Simulation summary

- LaCu2In (Fm-3m): PBEsol modulus of elasticity in shear 28 GPa, tensile modulus 76 GPa